First-principles data

With DFT-PBEsol, we obtain for TlPt2Np2 in #127 (remark: not the ground state) a formation enthalpy of -0.18 eV/atom.

With DFT-r2SCAN, we obtain for HfSrS3 in #148 a formation enthalpy of -2.07 eV/atom.

Calculations on InBiTe3 in #160 with PET-OMAD-S (machine-learned potential) yield a formation enthalpy of -0.04 eV/atom.

Calculations on InCu4Mg3 in #139 with DFT-HSE06 yield a formation enthalpy of -0.13 eV/atom.

With DFT-r2SCAN, we obtain for Ag2CuPS4 in Ama2 a formation enthalpy of -0.30 eV/atom.

With DFT (LDA), we obtain for mitrofanovite Pt3Te4 in R-3m (remark: doubtful: it includes the strain energy of another functional's geometry) a formation enthalpy of -0.27 eV/atom.

Calculations on Hf4Fe3Co in P4/mmm with MACE-MPA-0 (machine-learned potential) yield a formation enthalpy of -0.34 eV/atom.

Calculations on CaBaSbH in #186 with MACE-MPA-0 (machine-learned potential) yield a formation enthalpy of -0.84 eV/atom.

Calculations on WSnSe4 in #10 with rev-vdW-DF2 yield a formation enthalpy of -0.28 eV/atom.

Calculations on Cd6S2SeTe3 in #8 with DFT-r2SCAN yield a formation enthalpy of -0.64 eV/atom.

Calculations on ZnCdMgSe2S in #1 (P1 site ordering, fraction of unlike pairs = 56%) with DFT-r2SCAN yield a formation enthalpy of -1.04 eV/atom.

With r²SCAN+rVV10+SOC, we obtain for ZnHg2MgTe4 in #115 a formation enthalpy of -0.46 eV/atom.

Calculations on LiI in #194 with rev-vdW-DF2 yield a formation enthalpy of -1.48 eV/atom. Measurements on LiI (Fm-3m) find a formation enthalpy of -270.41 kJ/mol (298.15 K).

With DFT-PBEsol, we obtain for Ag2BeGeSe4 in #40 a formation enthalpy of -0.21 eV/atom.

With DFT (LDA), we obtain for Ca2MgAu2 in Immm (remark: doubtful: it includes the strain energy of another functional's geometry) a formation enthalpy of -0.70 eV/atom.

Calculations on GaSc2YC in #123 with DFT-r2SCAN yield a formation enthalpy of -0.75 eV/atom.

Calculations on TaRu in Cmcm with MACE-MPA-0 (machine-learned potential) yield a formation enthalpy of -0.24 eV/atom.

Calculations on CuAu2Sb4 in #166 with DFT-HSE06 yield a formation enthalpy of 0.05 eV/atom.

Calculations on GaAgY in #12 with r²SCAN+rVV10 yield a formation enthalpy of -0.56 eV/atom.

With DFT-r2SCAN, we obtain for AgSbS2 in R-3m a formation enthalpy of -0.20 eV/atom. Experimentally, AgSbS2 (phase not stated) has a formation enthalpy of -103 kJ/mol (298 K, EMF).

With DFT-PBEsol, we obtain for SnIr6Hf in #38 a formation enthalpy of -0.38 eV/atom.

Calculations on Sc8Sn4TeSe3 in R-3m with DFT-PBEsol yield a formation enthalpy of -1.07 eV/atom.

Calculations on Sn2WS6 in #148 with DFT-r2SCAN (remark: doubtful: it includes the strain energy of another functional's geometry) yield a formation enthalpy of -0.52 eV/atom.

With r²SCAN+D3(BJ), we obtain for SnWHfS6 in #8 (remark: doubtful: it includes the strain energy of another functional's geometry) a formation enthalpy of -0.98 eV/atom.